r2SCAN run on silicon carbide (SiC) [F-43m], beryllium on the silicon sublattice at the C-core 90° Shockley partial dislocation, Burgers vector 1/6⟨112⟩, line along ⟨110⟩, glide plane (111), core structure: glide set, with the double-period reconstruction, one defect per 12.3 Å of line finished: dNN(Be), bulk, q = -1 = 1.83 Å, q_Löwdin(Be), bulk, defect charge -1 = 1.49 e, local magnetic moment of Be in the bulk host, charge state -1 (Hirshfeld partitioning) = 0.05 Bohr magnetons
r2SCAN run on indium phosphide (InP) [F-43m], beryllium interstitial at the In-core 90-degree Shockley partial, Burgers vector 1/6⟨112⟩, line along ⟨110⟩, glide plane (111), core structure: glide set, with the double-period reconstruction, one defect per 16.7 Å of line finished: dNN(Be) at the dislocation core, q = +2 = 2.16 Å, Loewdin partial charge of the beryllium atom at the dislocation core, for overall defect charge +2 = 1.38 e, distance of the lowest-energy site from the dislocation core centre, charge state +2 = 3.6 Å, excess Voronoi volume of its most stable site in the clean dislocation core, for charge state +2 = 1.8 %